Computed values

- CeSiO in R-3m, rhombohedral, (10-14) facet: r²SCAN work function 3.47 eV
- La3Ni2Si3 in Cmcm, (041) surface, no spin: r²SCAN work function 3.07 eV
- LaMgSi2 in I4_1/amd, tetragonal, (116) facet: r²SCAN work function 3.78 eV
- V5Si3 in I4/mcm, (321) surface: r²SCAN work function 4.22 eV
- Ti3VMo in C2/m, monoclinic, (010) facet: r²SCAN work function 4.33 eV
- ScTeSe4 in C2/m, monoclinic, (310) facet: r²SCAN+rVV10 work function 5.17 eV
- V3Co in Pm-3n, (111) surface, no spin: r²SCAN work function 3.89 eV
- Zr3Sb in I-4, tetragonal, (110) facet: r²SCAN+rVV10 work function 3.46 eV
- V2Rh5Ge in P4/mmm, (112) surface: r²SCAN work function 4.74 eV
- Hf4PdAg in P4/mmm, tetragonal, (001) facet: r²SCAN work function 4.21 eV
- Y2AgSe in Cmcm, orthorhombic, (101) facet: r²SCAN work function 3.16 eV
- CaPtCu in Imma, orthorhombic, (013) facet: r²SCAN+rVV10 work function 3.42 eV
- Mn3Fe2 in R-3m, (11-20) surface: r²SCAN work function 3.84 eV
- FeIrO4 in I4_1md, tetragonal, (110) facet: r²SCAN work function 6.39 eV
- Mn5Co3 in Cmmm, orthorhombic, (221) facet: r²SCAN work function 4.61 eV
- ZrMnSi2 in Immm, (101) surface: r²SCAN work function 3.36 eV
- NdGaTe2 in Cmcm, orthorhombic, (131) facet: r²SCAN+rVV10 work function 3.47 eV
- CaNi2P2 in I4/mmm, tetragonal, (116) facet, NM calculation: r²SCAN work function 3.60 eV
- Ca2Zn5Si in Cmcm, orthorhombic, (010) facet: r²SCAN work function 3.25 eV
- B2 ScIr, (111) facet: PBEsol work function 3.86 eV
- CuSbS in Pnma, orthorhombic, (011) facet: r²SCAN+rVV10 work function 4.78 eV
- Zr4Zn3 in P6/mmm, hexagonal, (11-21) facet: r²SCAN work function 3.66 eV
- Sc3Sb2Se in C2/m, monoclinic, (131) facet: r²SCAN work function 3.69 eV
- LaPdCd2 in Cmcm, (113) surface: r²SCAN work function 3.67 eV
- Ta3Te2 in I4/mmm, (001) surface: r²SCAN work function 3.71 eV
- La2Ni2In in P4/mbm, tetragonal, (211) facet, NM calculation: r²SCAN work function 3.13 eV
- Hf3Ru4In in Im-3m, (100) surface: r²SCAN work function 3.80 eV
- Ti2GeSi3 in C2221, (101) surface: PBEsol work function 4.30 eV
- Ca3Pd4As4 in Immm, orthorhombic, (114) facet: r²SCAN work function 4.04 eV
- Ti2NbO5 in C2/m, monoclinic, (110) facet: r²SCAN work function 3.56 eV
- Gd2Al3 in R-3m, (0001) surface: r²SCAN work function 3.03 eV
- Sr3Ag2 in R-3, (11-20) surface: r²SCAN work function 2.54 eV